Formula	Space group	Case	Functional	Remark	Formation energy for EF in the middle of the band gap [eV]
CZTS	I-42m	Zn monovacancy (V_Zn), optimal growth conditions for forming the defect	r2SCAN with HSE06 band edges	further charges may be stable	1.35